First-principles data

Zr4Ti2BSb2 (Amm2, No. 38) by r²SCAN => volume 19.3 A^3/atom
Li2BaGeO4 (I-42m, No. 121), (1 0 0) surface plane, 5.4 Å thick film by GGA-PBEsol => theoretical direct band gap 2.953 eV
PtGaSi (P4/nmm) by rev-vdW-DF2 => density of electronic states g(E) within roughly 0.2 eV on either side of the Fermi level 0.336 states/eV per atom
GaAlN2 (Cm), (010) surface, 4.7 Å film by r²SCAN => ionization potential (IP) 5.64 eV
La2RuNi3Si4 (P-4m2, No. 115), Pd substitutional on Ru, site fraction 1/4 by HSEsol => density of electronic states g(E) within roughly 0.4 eV on either side of the Fermi level 0.378 states/eV per atom
Ta2Ni5 (Ibam, No. 72) by EAM (force field) (remark: without LO-TO splitting) => top zone-centre optical mode 328 cm⁻¹
Y2Pt3ZnGa4 (C222, No. 21), Cu substitutional on Pt (4-fold site), site fraction 1/9 by r2SCAN+rVV10 => density of electronic states g(E) within roughly 0.4 eV on either side of the Fermi level 0.467 states/eV per atom
Pd3Se (Cmcm, No. 63), (1 1 0) surface plane, 13.6 Å thick film by r2SCAN-L => theoretical energy gap 0.00 eV